Computed values

Al2Ni (Immm, orthorhombic), (001)-oriented surface, 12.0 Å film / DFT-LDA / N(E) within ~0.2 eV of EF: 0.481 states/eV per atom
Cu3Au-type Ni3Mn / GGA-PBE / N(E) within ~0.2 eV of EF: 1.013 states/eV per atom / Fermi-surface average of vF: 2.634 10⁵ m/s / electron spin polarization in an energy window around EF: 2.47 % / largest on-site spin moment: 3.259 Bohr magnetons [expt.: ordered moment 3.2 μB (for Mn, ordered alloy)]
L12 Co3Ti, (111)-oriented surface, 6.1 Å film / GGA-PBE / N(E) within ~0.2 eV of EF: 1.086 states/eV per atom / electron spin polarization in an energy window around EF: -56.35 % / largest on-site spin moment: 1.278 Bohr magnetons
CuCo (P-3m1, trigonal), (10-10)-oriented surface, 8.6 Å film / DFT-LDA / N(E) within ~0.2 eV of EF: 0.726 states/eV per atom / electron spin polarization in an energy window around EF: -51.04 % / largest on-site spin moment: 1.648 Bohr magnetons
ordered Hf0.5Ti0.5GaAs (C2, monoclinic), (100)-oriented surface, 6.7 Å film / GGA-PBE / N(E) within ~0.2 eV of EF: 0.670 states/eV per atom
Si2CGe (P3m1, trigonal) / DFT-LDA / N(E) within ~0.2 eV of EF: 0.140 states/eV per atom
IrMo (R-3m, rhombohedral), (10-10)-oriented surface, 3.9 Å film / GGA-PBEsol / N(E) within ~0.2 eV of EF: 1.048 states/eV per atom
ordered ZrSi0.5Ge0.5 (P21/m, monoclinic), (010)-oriented surface, 5.8 Å film / GGA-PBE / N(E) within ~0.2 eV of EF: 0.420 states/eV per atom
ZnCuAgPt (Pmm2, orthorhombic), (110)-oriented surface, 4.5 Å film / r2SCAN+D3(BJ)-ATM+SOC / N(E) within ~0.2 eV of EF: 0.385 states/eV per atom
ordered PtGe0.5Si0.5 (Pmn21, orthorhombic), (100)-oriented surface, 5.4 Å film / GGA-PBEsol / N(E) within ~0.2 eV of EF: 0.439 states/eV per atom
D022 Al3Ti (I4/mmm, tetragonal), (100)-oriented surface, 3.8 Å film / GGA-PBE / N(E) within ~0.2 eV of EF: 1.073 states/eV per atom
CrGeTe2 (Pnnm, orthorhombic), (100)-oriented surface, 10.2 Å film / GGA-PBE / N(E) within ~0.2 eV of EF: 0.293 states/eV per atom / electron spin polarization in an energy window around EF: 98.14 % / largest on-site spin moment: 3.477 Bohr magnetons
MoPI (P63mc, hexagonal), 2D form, 1 layer / r²SCAN / N(E) within ~0.2 eV of EF: 1.122 states/eV per atom
MoWTa (Fmm2, orthorhombic), (100)-oriented surface, 6.4 Å film / GGA-PBEsol / N(E) within ~0.2 eV of EF: 1.338 states/eV per atom
NiRuSi4 (P4/mmm, tetragonal), (101)-oriented surface, 6.4 Å film / GGA-PBEsol / N(E) within ~0.2 eV of EF: 0.421 states/eV per atom
MoP (P63/mmc, hexagonal) / GGA-PBEsol / N(E) within ~0.2 eV of EF: 0.414 states/eV per atom / Fermi-surface average of vF: 6.155 10⁵ m/s